DFT results

We ran r²SCAN + SOC on electron carriers in C6H4CuN5 in P-1 (remark: The electrons are so heavy that they may hop rather than move in bands, which the calculation assumes) and found that its peak thermoelectric power factor per relaxation time at room temperature is 5.5 ×10¹⁰ W/(m K² s), its peak thermoelectric power factor per relaxation time at 600 K is 5.8 ×10¹⁰ W/(m K² s) and its peak thermoelectric power factor per relaxation time at 900 K is 6.3 ×10¹⁰ W/(m K² s).
We ran HSE06 + SOC on electron carriers in half-Heusler TaCoSn and found that its peak thermoelectric power factor per relaxation time at room temperature is 12 ×10¹⁰ W/(m K² s), its peak thermoelectric power factor per relaxation time at 600 K is 34 ×10¹⁰ W/(m K² s) and its peak thermoelectric power factor per relaxation time at 900 K is 63 ×10¹⁰ W/(m K² s).
We ran r²SCAN + SOC on p-type carriers in cubic perovskite SrHfO3 and found that its peak thermoelectric power factor per relaxation time at room temperature is 34 ×10¹⁰ W/(m K² s), its peak thermoelectric power factor per relaxation time at 600 K is 72 ×10¹⁰ W/(m K² s) and its peak thermoelectric power factor per relaxation time at 900 K is 100 ×10¹⁰ W/(m K² s).
When p-type carriers in Be5Te3Se2 in I-4m2 is calculated with HSE06 + SOC, the peak τ-scaled power factor σS²/τ at room temperature under the constraint abs(S) ≥ 100 μV K⁻¹ is 2.9 ×10¹⁰ W/(m K² s) and the peak τ-scaled power factor σS²/τ at 600 K under the constraint abs(S) ≥ 100 μV K⁻¹ is 14 ×10¹⁰ W/(m K² s).
We ran HSE06 + SOC on p-type carriers in fluorite ZrO2 and found that its peak thermoelectric power factor per relaxation time at room temperature is 28 ×10¹⁰ W/(m K² s), its peak thermoelectric power factor per relaxation time at 600 K is 80 ×10¹⁰ W/(m K² s) and its peak thermoelectric power factor per relaxation time at 900 K is 130 ×10¹⁰ W/(m K² s).
When electron carriers in SrLaAgTe2S in Cmcm is calculated with r²SCAN + SOC, the peak thermoelectric power factor per relaxation time at room temperature is 3.5 ×10¹⁰ W/(m K² s), the peak thermoelectric power factor per relaxation time at 600 K is 9.8 ×10¹⁰ W/(m K² s) and the peak thermoelectric power factor per relaxation time at 900 K is 18 ×10¹⁰ W/(m K² s).
We ran r²SCAN + SOC on p-type carriers in β-Ag3VO4 (remark: The undoped crystal's own electrons and holes change the coefficient by 10 μV/K or more up to 10¹⁸ per cm³ at 600 K and up to 10¹⁹ at 900 K, and the second set's often at heavier doping and lower temperature too. Those values, of which some even have their sign reversed, hang on the gap, and on giving electrons and holes the same relaxation time. r2SCAN usually makes a gap too narrow. HSE06 gives these bands a gap of 1.98 eV) and found that its peak thermoelectric power factor per relaxation time at room temperature is 18 ×10¹⁰ W/(m K² s), its peak thermoelectric power factor per relaxation time at 600 K is 29 ×10¹⁰ W/(m K² s) and its peak thermoelectric power factor per relaxation time at 900 K is 31 ×10¹⁰ W/(m K² s).
We ran HSE06 + SOC on holes in ScNiP in Pnma and found that its peak thermoelectric power factor per relaxation time at room temperature is 5.5 ×10¹⁰ W/(m K² s), its peak thermoelectric power factor per relaxation time at 600 K is 8.4 ×10¹⁰ W/(m K² s) and its peak thermoelectric power factor per relaxation time at 900 K is 14 ×10¹⁰ W/(m K² s).
We ran r²SCAN + SOC on electron carriers in HgCdTeSe in R3m (remark: The undoped crystal's own electrons and holes change the coefficient by 10 μV/K or more up to 10¹⁸ per cm³ at 300 K, up to 10¹⁹ at 600 K and up to 10¹⁹ at 900 K, and the second set's often at heavier doping and lower temperature too. Those values hang on the overlap, and on giving electrons and holes the same relaxation time. r2SCAN can close a real gap. HSE06 gives these bands a gap of 0.10 eV) and found that its peak thermoelectric power factor per relaxation time at room temperature is 0.84 ×10¹⁰ W/(m K² s), its peak thermoelectric power factor per relaxation time at 600 K is 2.4 ×10¹⁰ W/(m K² s) and its peak thermoelectric power factor per relaxation time at 900 K is 4.9 ×10¹⁰ W/(m K² s).
When electron carriers in LaSbO4 in P21/c is calculated with HSE06 + SOC, the peak thermoelectric power factor per relaxation time at room temperature is 2.9 ×10¹⁰ W/(m K² s), the peak thermoelectric power factor per relaxation time at 600 K is 8.0 ×10¹⁰ W/(m K² s) and the peak thermoelectric power factor per relaxation time at 900 K is 13 ×10¹⁰ W/(m K² s).
When p-type carriers in SrMg2Sb2 in P-3m1 is calculated with HSE06 + SOC, the peak thermoelectric power factor per relaxation time at room temperature is 4.8 ×10¹⁰ W/(m K² s), the peak thermoelectric power factor per relaxation time at 600 K is 13 ×10¹⁰ W/(m K² s) and the peak thermoelectric power factor per relaxation time at 900 K is 24 ×10¹⁰ W/(m K² s).
We ran HSE06 + SOC on electron carriers in Mg3Ta2O8 in C2/c (remark: The electrons are so heavy that they may hop rather than move in bands, which the calculation assumes) and found that its peak thermoelectric power factor per relaxation time at room temperature is 8.4 ×10¹⁰ W/(m K² s), its peak thermoelectric power factor per relaxation time at 600 K is 9.6 ×10¹⁰ W/(m K² s) and its peak thermoelectric power factor per relaxation time at 900 K is 9.4 ×10¹⁰ W/(m K² s).
When electron carriers in (UO2)2(C2O4)(OH)2·2H2O in P-1 is calculated with r²SCAN + SOC (remark: The electrons are so heavy that they may hop rather than move in bands, which the calculation assumes), the peak thermoelectric power factor per relaxation time at room temperature is 2.6 ×10¹⁰ W/(m K² s), the peak thermoelectric power factor per relaxation time at 600 K is 1.6 ×10¹⁰ W/(m K² s) and the peak thermoelectric power factor per relaxation time at 900 K is 1.1 ×10¹⁰ W/(m K² s).
We ran HSE06 + SOC on electron carriers in α′-Ga2S3 in Cc and found that its peak thermoelectric power factor per relaxation time at room temperature is 7.8 ×10¹⁰ W/(m K² s), its peak thermoelectric power factor per relaxation time at 600 K is 23 ×10¹⁰ W/(m K² s) and its peak thermoelectric power factor per relaxation time at 900 K is 40 ×10¹⁰ W/(m K² s).
We ran r²SCAN + SOC on electrons in AgCuZnSnSe4 in I-4 (remark: The undoped crystal's own electrons and holes change the coefficient by 10 μV/K or more up to 10¹⁸ per cm³ at 600 K and up to 10¹⁹ at 900 K, and the second set's often at heavier doping and lower temperature too. Those values hang on the gap, and on giving electrons and holes the same relaxation time. r2SCAN usually makes a gap too narrow. HSE06 gives these bands a gap of 0.75 eV) and found that its peak τ-scaled power factor σS²/τ at room temperature under the constraint abs(S) ≥ 100 μV K⁻¹ is 0.66 ×10¹⁰ W/(m K² s) and its peak τ-scaled power factor σS²/τ at 600 K under the constraint abs(S) ≥ 100 μV K⁻¹ is 8.5 ×10¹⁰ W/(m K² s).
When electron carriers in Ba3SrY2Sb2O12 in R3 is calculated with HSE06 + SOC, the peak τ-scaled power factor σS²/τ at room temperature under the constraint abs(S) ≥ 100 μV K⁻¹ is 2.6 ×10¹⁰ W/(m K² s) and the peak τ-scaled power factor σS²/τ at 600 K under the constraint abs(S) ≥ 100 μV K⁻¹ is 17 ×10¹⁰ W/(m K² s).
When p-type carriers in Ba2MgB2S6 in C2/m is calculated with r²SCAN + SOC, the peak thermoelectric power factor per relaxation time at room temperature is 12 ×10¹⁰ W/(m K² s), the peak thermoelectric power factor per relaxation time at 600 K is 28 ×10¹⁰ W/(m K² s) and the peak thermoelectric power factor per relaxation time at 900 K is 42 ×10¹⁰ W/(m K² s).
We ran HSE06 + SOC on electrons in ScAl2F9 in P-3m1 (remark: The electrons are so heavy that they may hop rather than move in bands, which the calculation assumes) and found that its peak thermoelectric power factor per relaxation time at room temperature is 8.9 ×10¹⁰ W/(m K² s), its peak thermoelectric power factor per relaxation time at 600 K is 7.1 ×10¹⁰ W/(m K² s) and its peak thermoelectric power factor per relaxation time at 900 K is 5.4 ×10¹⁰ W/(m K² s).
When p-type carriers in Zn2TaN3 in Cmc21 is calculated with HSE06 + SOC, the peak thermoelectric power factor per relaxation time at room temperature is 10 ×10¹⁰ W/(m K² s), the peak thermoelectric power factor per relaxation time at 600 K is 22 ×10¹⁰ W/(m K² s) and the peak thermoelectric power factor per relaxation time at 900 K is 33 ×10¹⁰ W/(m K² s).
When electrons in Sr3Te4O11 in P-1 is calculated with r²SCAN + SOC, the peak thermoelectric power factor per relaxation time at room temperature is 6.9 ×10¹⁰ W/(m K² s), the peak thermoelectric power factor per relaxation time at 600 K is 7.6 ×10¹⁰ W/(m K² s) and the peak thermoelectric power factor per relaxation time at 900 K is 7.4 ×10¹⁰ W/(m K² s).
We ran HSE06 + SOC on electron carriers in AuInS in P21/c and found that its peak τ-scaled power factor σS²/τ at 600 K under the constraint abs(S) ≥ 100 μV K⁻¹ is 32 ×10¹⁰ W/(m K² s).
We ran r²SCAN + SOC on p-type carriers in CaHf(BO3)2 in R-3 and found that its peak thermoelectric power factor per relaxation time at room temperature is 20 ×10¹⁰ W/(m K² s), its peak thermoelectric power factor per relaxation time at 600 K is 32 ×10¹⁰ W/(m K² s) and its peak thermoelectric power factor per relaxation time at 900 K is 34 ×10¹⁰ W/(m K² s).
We ran r²SCAN + SOC on electron carriers in Na4P2S6 in C2/m and found that its peak thermoelectric power factor per relaxation time at room temperature is 6.2 ×10¹⁰ W/(m K² s), its peak thermoelectric power factor per relaxation time at 600 K is 16 ×10¹⁰ W/(m K² s) and its peak thermoelectric power factor per relaxation time at 900 K is 23 ×10¹⁰ W/(m K² s).
We ran HSE06 + SOC on electrons in Sr2PdTiO6 in I4/m and found that its peak τ-scaled power factor σS²/τ at room temperature under the constraint abs(S) ≥ 100 μV K⁻¹ is 24 ×10¹⁰ W/(m K² s).